Calculated properties

[r2SCAN with HSE06 band edges] Sr6CaZr(BO3)6 in R-3, point defect V_{Zr}: (3-/4-) level relative to the valence band maximum = 2.71 eV, (3-/4-) level's depth below the conduction band minimum = 3.37 eV
[r2SCAN+rVV10] Ba4O3(100) surface in P-43m, top layer a half layer of O, then 2 Ba, from the bulk band edges: IP = 2.58 eV
[r2SCAN] ZnWO4 (zinc tungstate) in P2_1/c, (001) surface, top layer O, then O and ZnW, from the bulk band edges: electron affinity χ = 6.33 eV
[r2SCAN] B33 HfPt(001) surface, top layer HfPt, then HfPt: out-of-plane displacement of outer hafnium atoms (positive away from the slab centre) = -0.13 Å, out-of-plane displacement of outer platinum atoms (positive away from the slab centre) = -0.07 Å